First-principles data

We ran r²SCAN+D3(BJ) on Hf3VSe6Te2 in Pm and found that its net magnetic moment is 0.1 μB per atom.